## WMoS2Se2 (#187), +2% axial strain in the [1-100] direction
PET-OMat-S+D3(BJ) (machine-learned potential) results
energy relative to the unstrained cell: 4.237 meV/atom
uniaxial stress, positive in tension: 3.601 GPa

## WReO6 (#123), -1.5% (110) biaxial strain
PET-MAD-S 1.6 (machine-learned potential) results
energy relative to the unstrained cell: 8.258 meV/atom
mean in-plane stress, positive in tension: -6.787 GPa

## MnSiN2 (#33), +3.6% (001) biaxial strain
SevenNet-0 (machine-learned potential) results
energy relative to the unstrained cell: 27.33 meV/atom
mean in-plane stress, positive in tension: 10.49 GPa

## EuFe2PAs (#107), -0.8% axial strain in the [100] direction
SevenNet-0 (machine-learned potential) results
energy relative to the unstrained cell: 0.320 meV/atom
uniaxial stress, positive in tension: -0.788 GPa

## BiIn2SbTe6, sheet, +2% uniaxial strain along a shortest lattice vector
MACE-MPA-0 (machine-learned potential) results
energy relative to the unstrained cell: 1.575 meV/atom
uniaxial stress, positive in tension: 0.097 N/m

## BaSrHfTiO6 (F-43m), -2.4% biaxial strain in the (001) plane, other dimensions held
PET-MAD-S 1.6 (machine-learned potential) results
energy relative to the unstrained cell: 21.43 meV/atom
mean in-plane stress, positive in tension: -11.51 GPa

## Ba2ZrMoO6 (#225), -1.2% axial strain in the [111] direction
SevenNet-l3i5 (machine-learned potential) results
energy relative to the unstrained cell: 1.060 meV/atom
uniaxial stress, positive in tension: -1.919 GPa

## Sr3HfTiO7 (#107), +2% (110) biaxial strain
PET-OMAD-S (machine-learned potential) results
energy relative to the unstrained cell: 8.822 meV/atom
mean in-plane stress, positive in tension: 5.005 GPa